Simulation summary

## Ti2N2F (I4/mmm)
DFT (r2SCAN) results
bulk modulus B_0: 223 GPa

## Mg3Te2Se (Cc)
HSEsol results
optical permittivity ε_opt: 4.84
lowest optical phonon frequency at Γ: 43 cm⁻¹
highest zone-centre vibrational frequency including the LO shift: 312 cm⁻¹

## Zr3GaO (Cmcm), (130) surface
DFT (r2SCAN) results
work function Φ: 3.76 eV

## Ba4SnP4 (P-43n)
r²SCAN+rVV10 results
atomic volume: 32.8 Å³/atom